First-principles data

ordered InSe₀.₇₅S₀.₂₅ in Pm by PET-MAD-S 1.6+D3(BJ) (machine-learned potential) → E_f -0.7 eV per atom
As₂OS in P1̄ by rVV10 → E_f -0.4 eV per atom